Sc2CoCu [#225] was studied in r²SCAN, where its magnetic moment equals 0.00 μB per atom.
ZrVSe4 [C2/m] was studied in r2SCAN+rVV10, where its states at the Fermi level per eV per atom of its element (Zr 4d) equals 0.083, its states at the Fermi level per eV per atom of its element (V 3d) equals 0.55 and its states at the Fermi level per eV per atom of its element (Se 4p) equals 0.23.
CoRh2IrO8 [#10] was studied in r2SCAN+U (remark: metallic, and in good metals electrons carry most of the heat), where its bulk over shear modulus equals 2.29, its longitudinal sound speed equals 6.97 km/s, its transverse sound speed equals 3.66 km/s, its mean sound speed equals 4.09 km/s, its Debye temperature equals 565 K and its minimum lattice thermal conductivity equals 1.7 W/(m K).
Gd2W2O9 [#14] was studied in r²SCAN, where its electron effective mass equals 4.80 electron masses.
MgV4S8 [#2] was studied in r²SCAN, where its volume equals 18.3 Å³ per atom.
Within r2SCAN+rVV10, Rb2NdTbS4 [P2/m] is found to have an electron density of states mass of 1.1 m_e, an effective density of conduction states at 300 K of 2.9e+19 per cm³, a distance to the next conduction band of 0.02 eV, a hole mass of 0.90 m_e, a hole density of states mass of 1.7 m_e and an effective density of valence states at 300 K of 5.7e+19 per cm³.
Within r²SCAN, Ra2MgPoO6 [#225] is found to have a volume of 14.9 Å³ per atom.
Within r²SCAN, Cu5PS4Cl2 [#38] is found to have a formation energy of -0.40 eV per atom.
Co3InGe2 [#191] was studied in r²SCAN, where its electrons per atom (filled shells, Ge 4s) equals 1.5, its band centre from the Fermi level (filled shells, Ge 4s) equals -9.20 eV, its electrons per atom (filled shells, Ge 4p) equals 2.9 and its band centre from the Fermi level (filled shells, Ge 4p) equals -4.06 eV.
Within r2SCAN+rVV10, La6CuAs2 [#189] is found to have a magnetic moment of 0.05 μB per atom.
Na2CeAcSe4 [P2/m] was studied in r2SCAN+rVV10, where its computed band gap equals 1.05 eV.
Ag6GaSb [P4/mmm] was studied in r²SCAN, where its quadrupole coupling size (Sb) equals 45.2 MHz and its highest NQR line (Sb) equals 13.6 MHz.